In experiments on Fe (Im-3m), the work function is 4.5 eV (approximate value). At the revPBE level, the (10-10) hcp iron surface (t_film = 12.8 Å) (remark: doubtful) shows a work function φ of 4.40 eV. According to r2SCAN, substitutional Cl on the Te site (site 3 of 3) in a sheet of ordered Sb2Se1.5Te1.5 (1 out of 6) (remark: doubtful) has an average bond length at the dopant site (3 nearest neighbors) of 2.938 Å. At the LDA level, a neutral Mo monovacancy (next to 6 S) in ordered MoS1.5Se0.5 (space group P-3m1, trigonal) (simulation box of 36 atoms) (remark: doubtful: the moment doesn't fit the electron count, so bands are partly filled on this k-mesh) shows a total magnetization of the cell of 1.339 μ_B and a highest spin moment of any atom of 0.216 μ_B. At the r2SCAN level, a neutral P monovacancy in BaPtP (space group P213, cubic) (simulation box of 24 atoms) shows a density of electronic states g(E) within roughly 0.4 eV on either side of the Fermi level of 0.384 states/eV per atom.